compound	space group	method	enthalpy of formation [eV atom⁻¹]
Mg$_2$Pb$_2$SSe$_3$	P3m1, trigonal	PET-OMAD-S (machine-learned potential)	-0.7
CaINSr	P-3m1, trigonal	SG4	-1.2
Ti4SnPN2	P-6m2	GGA-PBEsol	-1.4
CCl$_2$In$_2$	P-3m1, trigonal	r²SCAN	-0.3